1. InZnAgTe$_3$ (010) surface [Cm, No. 8], 4.5 Å film: vdW-DF3-opt1 E$_{vac}$ − E$_{CBM}$ 3.9 eV
2. Ag$_3$LiCl$_4$ (100) surface [I$\bar{4}$2m, No. 121], 14.5 Å film: DFT-PBEsol E$_{vac}$ − E$_{CBM}$ 5.3 eV
3. BiCaO$_2$Cl (010) surface [P2$_1$/m, No. 11], 8.2 Å film: PBEsol+D3(BJ) E$_{vac}$ − E$_{CBM}$ 2.7 eV
4. Mn$_2$GeI$_6$ [P$\bar{3}$1m, No. 162], 2D sheet, 2 layers: DFT-HSE06 (remark: not the ground state) E$_{vac}$ − E$_{CBM}$ 2.9 eV
5. TlHgRbCl$_6$ (11$\bar{2}$0) surface [P312, No. 149], 10.2 Å film: DFT-r2SCAN E$_{vac}$ − E$_{CBM}$ 5.1 eV
6. Cu$_2$SiSeTe$_2$ (010) surface [Cmc2$_1$, No. 36], 10.5 Å film: DFT-r2SCAN E$_{vac}$ − E$_{CBM}$ 4.7 eV
7. CaBaAsF (100) surface [P4/nmm, No. 129], 9.4 Å film: DFT-r2SCAN E$_{vac}$ − E$_{CBM}$ 1.7 eV
8. Sn2SiGe3 [I-4m2], (100) surface, 8.4 Å film, hydrogen-capped: MGGAC E$_{vac}$ − E$_{CBM}$ 3.5 eV